Ag2Ga3 (P-3m1) by PBEsol+SOC => density of states within about 0.2 eV of the Fermi level 0.404 states/eV per atom
SrZnPd4 (Cmmm) by PBEsol => volume 17.8 Å³/atom
KNaLi2Be4SbP3 (Cm) by PET-OMAD-S (machine-learned potential) => formation energy -0.39 eV/atom
SbPSSe2 (Cm) by MACE-MPA-0+D3(BJ) (machine-learned potential) => volume 25.2 Å³/atom
AgZrTa (Cmme) by r2SCAN (remark: without LO-TO splitting) => highest zone-center phonon 174 cm-1
MgCd2SeSTe (Cm), biaxial ε_∥ = +2%, (001) plane by HSE06 => lattice constant a 14.65 Å, lattice constant b 4.436 Å, lattice constant c 5.991 Å, density 4.598 g/cm³, mean distance to the nearest neighbour 2.581 Å, shortest distance from Mg to its first shell of neighbours 2.467 Å
Ca4CoCuAg2N2 (I4/mmm) by LDA (remark: doubtful: it includes the strain energy of another functional's geometry) => formation energy -0.57 eV/atom
Pb2OSe (I-42d) by r2SCAN => volume 29.2 Å³/atom
HfZrO4 (Cmmm) by rSCAN (remark: doubtful: it includes the strain energy of another functional's geometry) => energy relative to the P-4m2 structure 12.80 meV/atom
TaMoSe2Te2 (P3m1), +0.8% biaxial strain in the (0001) plane by HSE06 => density of states within about 0.2 eV of the Fermi level 0.381 states/eV per atom
LuZr3In2 (P-3m1), cell parameters taken from HfZr3In2 by HSEsol (remark: without LO-TO splitting) => highest zone-center phonon 217 cm-1
LaCu2InO4 (P-3m1) by RPA@r2SCAN => formation energy -1.82 eV/atom